Simulation summary

Task: estimate the PBEsol + transition-state theory with r2SCAN vibrations result for Al6Re (Cmcm) (ideal stoichiometry) (remark: the same calculation in r2SCAN missed its lab check on diffusion in compounds; a lower path may exist).
Answer: activation energy for net-transport (not tracer) diffusion of Al along the a axis at 300 °C 1.97 eV, log₁₀(Da / cm² s⁻¹) for net Al transport at 100 °C (non-tracer) -28.7, log₁₀(Da / cm² s⁻¹) for net Al transport at 300 °C (non-tracer) -19.4 and log₁₀(Da / cm² s⁻¹) for net Al transport at 400 °C (non-tracer) -16.9